Simulation summary

Compound, Space group, Case, Functional, Remark, Energy of formation [eV]
LuTlSe2, R-3m, "neutral Cu interstitial, 28-atom cell, from the pure elements", r²SCAN, -, 2.09
simple cubic germanium, Pm-3m, "neutral Ge self-interstitial, 32-atom supercell, referenced to the pure elements", GGA-PBE, -, 0.80
ZrTi3Si8, C222, "neutral Ti vacancy (site 1 of 2), 24-atom cell, from the pure elements", PET-OMat-S (machine-learned potential), -, 3.87
ordered In0.2Ga0.4Al0.4As, Cm, "neutral As-site vacancy (next to 4 Ga), 30-atom supercell, referenced to the pure elements", PET-OMat-S (machine-learned potential), -, 2.96
ScInN2, R-3m, "neutral Sc vacancy, 28-atom cell, from the pure elements", GGA-PBEsol, -, 9.02
ordered Li0.5Na0.5AgO, C2/c, "neutral Ag-on-Na antisite defect, 24-atom supercell, referenced to the pure elements", GGA-PBE, -, 1.69
ordered Mg0.25Cd0.25Zn0.5O, P3m1, "neutral O-site vacancy (site 3 of 8), 48-atom supercell, referenced to the pure elements", vdW-DF-cx, doubtful: it includes the strain energy of another functional's geometry, 4.50
Mg2MnB6, C2/m, "neutral Mg-site vacancy, 27-atom supercell, referenced to the pure elements", MACE-MPA-0 (machine-learned potential), -, 1.86